According to r²SCAN, a Ga atom (bonded to 4 O; 3.86 Å from the defect) at interstitial H (charge -1; as a hydroxyl; nearest metals Ga at 2.4 Å, Ga at 2.5 Å, Ga at 2.6 Å, Ga at 3.0 Å and In at 3.1 Å) in a-InGaZnO (In:Ga:Zn = 1:4:1) (remark: not checked against measurements; a learned potential made the glass; metals trap two of the electrons, and in HSE06 such forms are almost never as stable as charge +1; without the cell's charged background, about 0.2 eV higher per unit of positive charge; with the core hole its sign may differ) has an initial-state Ga 1s binding-energy shift (relative to its element's mean in the defect-free film) of 0.01 eV and an initial-state Ga 1s binding-energy shift (relative to the same atom without the defect) of 0.17 eV.

According to rev-vdW-DF2, PtCl2(CO)2 on PtSi(011) (axes b < a < c), Si termination, precovered with 15.8 Si per nm² (1.58 nm² cell) (remark: the surface itself rearranges; an adsorbed state may be short-lived; the search may have missed a lower arrangement of the layer) has a net Bader charge on the adsorbate of -2.54 e, a work function change on adsorption of 0.43 eV and a highest harmonic wavenumber of the adsorbate of 1746 cm-1.